DFT (r2SCAN) run on Mn3FeAl4 [P4/mmm] finished: maximum local magnetic moment = 3.15 Bohr magnetons, μ0M = 0.06 T, abs(P(EF)) = 18 %, energy by which FM order is favored over the best competing order = -40 meV per magnetic atom
r2SCAN+rVV10 run on MgBr2 [P-3m1] finished: calculated density = 3.85 g/cm^3, E_coh per atom = 3.30 eV/atom [lab value: density = 3.72 g/cm³ (trigonal), cohesive energy = 3.12 eV per atom (heats of formation)]
DFT (r2SCAN) run on CaTb3Y12N16 [Im-3m] (remark: 4f moments left out) finished: net magnetic moment μ = 0.00 μB per atom
DFT (r2SCAN) run on (101) MgBeS2 surface [I-42d] finished: γ_surf = 0.78 J m⁻²
r2SCAN+rVV10 run on Rb5CuO3 [Immm] finished: average volume per atom = 24.1 Å³ per atom
DFT (r2SCAN) run on (101) MgZr2N3 surface [Pnma] finished: E_vac − EF = 2.39 eV
r2SCAN+rVV10 run on GeSbTe3 [R-3m], NSP calculation finished: E_form = -0.07 eV/atom
DFT (r2SCAN) run on (100) MgMo9Zn7Al18Ge surface [P1] finished: γ_surf = 1.56 J m⁻²